Simulation summary

indium zinc oxide (amorphous, 5 In per 1 Zn), O atom (bonded to 3 In; to 4 In without the defect; 2.61 Å from the defect) at an O vacancy (charge +2; the missing O was bonded to 4 In; nearest metals In at 2.2 Å, In at 2.2 Å, In at 2.4 Å, In at 2.4 Å and In at 3.0 Å) by r²SCAN (remark: not checked against measurements; a learned potential made the glass; without the cell's charged background, about 0.2 eV higher per unit of positive charge; with the core hole its sign may differ) -> initial-state contribution to the O 1s binding energy shift from the average over O atoms in the defect-free film 0.20 eV, initial-state ΔBE(O 1s) vs. the same atom without the defect 0.29 eV
Si–N bond cleavage by aqueous H2PO4⁻ in the silicon nitride cluster model Si(NHSiH3)F2-NHSiH3, 3 additional explicit water molecules, 1 M etchant, associative mechanism by r²SCAN-D4/SMD//B3LYP-D4 (remark: this method missed its lab check; ωB97M-V's Si-N barriers are far below those from measured etch rates) -> Gibbs free energy barrier at 25 °C (largest rise from the reactants or any preceding minimum) 35.8 kJ/mol, log10(k_Eyring/s⁻¹) per bond at 25 °C with 1 mol/L etchant 6.5